- PdCuSb4 in P4/mmm: DFT-LDA DOS within ~0.2 eV of E_F 0.403 states/eV per atom
- C6H14N4O4S2 in P-1, at p = 0.5 GPa: HSE06+D3 distance from oxygen to the furthest atom in its first coordination sphere 1.437 Å, volume strain ε_V -4.451 %
- Ti3VAl2N2 in P3m1: rSCAN DOS within ~0.4 eV of E_F 0.489 states/eV per atom
- C2H6Zn in P21/c, at p = 2 GPa: r2SCAN+rVV10 CBM effective mass 0.97 m_e
- Hf3Zr2N4 in C2/m, +2.4% (001) biaxial strain: GGA-PBEsol volume per atom 13.2 A^3/atom
- PrLi2In in Fm-3m: SevenNet-l3i5 (machine-learned potential) E_f -0.33 eV/atom
- GaAl2B2As5 in R3m: PET-MAD-S 1.6 (machine-learned potential) (remark: without LO-TO splitting) ω_max(Γ) 656 1/cm
- Rb2InGaAs2O in Cm, at p = 3 GPa: HSE volume per atom 24.3 A^3/atom
- Ga2AlPAs2 in P3m1: GFN1-xTB (tight binding) single-crystal elastic constant C44 28.37 GPa, Poisson's ratio (Voigt–Reuss–Hill average) 0.275, Vickers hardness (empirical model) 4.883 GPa, longitudinal sound velocity v_l (polycrystalline) 4.966 km/s, isotropic aggregate V_S 2.767 km/s, elastic Debye temperature θ_D 323.7 K
- anti-ThCr2Si2-type Gd2BiO2, strained +1.5% in shear between [001] and [100]: HSE DOS within ~0.2 eV of E_F 0.106 states/eV per atom, spin polarization near E_F -1.56 %, maximum site-projected spin moment 6.932 μB, strain energy E_s 0.332 meV atom⁻¹, shearing stress (τ) 0.339 GPa
- MnAl2TiO6 in R3, (0001) plane strained biaxially by +1%, remaining dimensions unchanged: LC-ωPBE (remark: not the ground state) computed band gap 8.86 eV
- AgIn2AsS2 in I-4m2: GGA-PBEsol G_VRH 18.34 GPa, aggregate Young's modulus Y (VRH) 49.93 GPa, single-crystal elastic constant C11 95.40 GPa, single-crystal elastic constant C12 35.68 GPa, single-crystal elastic constant C13 51.36 GPa, single-crystal elastic constant C33 72.53 GPa
- NiPd2Fe in P4/mmm, (001) plane strained biaxially by +2%, remaining dimensions unchanged: MACE-MPA-0 (machine-learned potential) strain energy E_s 12.39 meV atom⁻¹, average in-plane stress (σ_xx + σ_yy)/2 (tensile > 0) 6.908 GPa
- HfRh4In2Si in P4/mmm, +2% (001) biaxial strain: HSE volume per atom 15.8 A^3/atom
- hafnium triselenide in P21/m, -2% (001) biaxial strain: r2SCAN+D3(BJ) volume per atom 22.7 A^3/atom
- AgNi2VS4 in P-42m, +2% (001) biaxial strain: GGA-PBEsol spin polarization near E_F -42.77 %, maximum site-projected spin moment 0.487 μB, MAE (positive for easy axis) 0.011 meV atom⁻¹, K_u 0.090 MJ/m³, local orbital moment on the most magnetic species 0.055 μB, strain energy E_s 4.969 meV atom⁻¹